compound & symmetry & method & result \\
\hline
RuNiAcO6 & P312, trigonal & r2SCAN+U & net moment 0.00 μB/atom \\
Fe4AlGe & Pmc21 & DFT-r2SCAN & log moment slope with log volume 0.64; hydrostatic bulk modulus 155 GPa \\
Pt2ZrIn & Pmmn & DFT-r2SCAN & volume 17.9 Å³/atom \\
NpSr2Rb3Se6 & C2/m, monoclinic & r2SCAN+rVV10 shifted to the HSE06 gap & refractive index at long wavelengths 2.30; electronic permittivity 5.30; refractive index at 589 nm 2.54; birefringence at long wavelengths 0.112; birefringence at 589 nm 0.189; onset of direct absorption at 1 per μm 1.64 eV \\